hafnium tantalum carbide Hf2Ta3C5 (No. 12), neutral Ta vacancy (VTa) (site 2 of 2), relative to the pure elements, supercell of 30 atoms
functional: GGA-PBE
remark: doubtful: it includes the strain energy of another functional's geometry
defect formation energy: 5.31 eV

Heusler Co2FeGe, neutral Fe-on-Co antisite (FeCo), relative to the pure elements, supercell of 32 atoms
functional: GGA-PBEsol
defect formation energy: -0.20 eV

GeSi11 (No. 156), neutral interstitial Ge (Ge_i), 48-site supercell, μ_Si at the Si-rich limit
functional: MS2
remark: doubtful: it includes the strain energy of another functional's geometry
defect formation energy: 3.09 eV

tin ditelluride (SnTe2) (No. 141), neutral Sn vacancy (VSn), 24-site supercell, μ_Sn at the Sn-rich limit
functional: MACE-MPA-0 (machine-learned potential)
defect formation energy: 1.62 eV

Ge2Si5 (Cm), neutral Si vacancy (site 6 of 10), 42-atom cell, Si-rich
functional: GGA-PBEsol
defect formation energy: 2.53 eV

ordered W0.5Mo0.5N (No. 156), neutral Mo vacancy (VMo), relative to the pure elements, supercell of 36 atoms
functional: PET-OMat-S (machine-learned potential)
defect formation energy: 2.09 eV

ordered CsCl0.6Br0.4 (No. 65), neutral Br-on-Cl antisite (BrCl) (site 2 of 2), relative to the pure elements, supercell of 30 atoms
functional: GGA-PBE
remark: doubtful: it includes the strain energy of another functional's geometry
defect formation energy: 0.34 eV

In2Pd3PCl (No. 160), neutral In-on-Cl antisite (InCl), relative to the pure elements, supercell of 28 atoms
functional: GGA-PBEsol
defect formation energy: 0.82 eV

molybdenum nickel phosphide MoNiP2 (No. 164), neutral P-on-Mo antisite (PMo), 36-atom supercell, +0.8% in-plane biaxial strain, (0001)-oriented in the ordered crystal's frame, pure-element reservoirs
functional: GGA-PBEsol
defect formation energy: 2.83 eV

mercury phosphide HgP4 (No. 14), neutral Hg vacancy (VHg), 40-site supercell, μ_P at the P-rich limit
functional: r²SCAN
defect formation energy: 1.59 eV

InGaPAs (P1), neutral As-on-In antisite (next to 3 As and 1 P), 24-atom cell, from the pure elements
functional: GGA-PBE
remark: doubtful
defect formation energy: 1.45 eV

Al3BAs4 (R3m), neutral As vacancy (site 4 of 4), 32-atom cell, from the pure elements
functional: rSCAN
remark: doubtful: it includes the strain energy of another functional's geometry
defect formation energy: 4.19 eV